Calculated properties

a mean-field microkinetic model on RPBE//rev-vdW-DF2 (worse than guessing on published processes) predicts that the RuCp(CO)2Me/purge/H2/purge sequence for thermal Ru ALD on Ru(0001) (doses: 10 Pa for 2 s then 100 Pa for 10 s, with 5 s purges) (remark: this model missed its lab check; the model has no sink for the precursor's carbon, so any that stays limits growth; no growth of Ru, with solid C favoured; that may be false, as this functional puts deposition too far uphill) has a net Ru growth per cycle (300 °C) of 0.15 atoms/nm² and a net Ru growth per cycle (400 °C) of 0.14 atoms/nm².